First-principles data

* Pd_Rh substitutional defect 0.8 Å beneath the Si-terminated MnP-type RhSi(011) surface, c > a > b cell setting: rev-vdW-DF2 height of Pd above the clean surface's top atoms -0.63 Å, displacement of Pd from the lattice site 0.17 Å, distance from Pd to the nearest Si 2.41 Å, distance from Pd to the nearest Rh 2.78 Å, Bader charge of Pd -0.58 e, largest displacement of a host atom 0.10 Å